Simulation summary

WC gives cubic potassium hexachlorostannate(IV) (remark: doubtful) a harmonic mean of the directional hole effective masses of 1.433 m_e.

DFT (PBE) gives KRbY2Cd2As4 (Cm, No. 8) (+3% equibiaxial strain in (001)) a harmonic mean of the directional hole effective masses of 0.349 m_e.

revPBE+D3(BJ) predicts that NaP2BiSe6 (P21, No. 4) (+1% equibiaxial strain in (001)) has a harmonic mean of the directional hole effective masses of 1.301 m_e.

rev-vdW-DF2 gives Ga2B2N3As (P-6m2, No. 187) (at the lattice parameters of Al2B2N3As) a harmonic mean of the directional hole effective masses of 0.173 m_e.

DFT (PBEsol) gives Cs2HgS2 (Pbam, No. 55) (-1.2% equibiaxial strain in (010)) a harmonic mean of the directional hole effective masses of 2.672 m_e, an E_strained − E_unstrained of 0.902 meV per atom and a direction-averaged in-plane stress σip (positive for tension) of -0.310 GPa.

LAK predicts that silver(I) nitrate (R3m, No. 160) (at the lattice parameters of KNO3) (remark: doubtful: it relaxed to a cell whose proportions differ from the given one's by over 8%) has a harmonic mean of the directional hole effective masses of 2.856 m_e.

optB88-vdW gives a two-dimensional (2D) nanosheet of W2Mo2S5Se3 (ΔL/L0 = +3.6% along the in-plane direction orthogonal to a shortest lattice vector, other dimensions clamped) a harmonic mean of the directional hole effective masses of 1.948 m_e, an E_strained − E_unstrained of 14.95 meV per atom and a σ2D (uniaxial, tensile positive) of 4.201 N/m.

SCAN gives LuAl3O6 (R3, No. 146) (remark: doubtful) a harmonic mean of the directional hole effective masses of 2.374 m_e.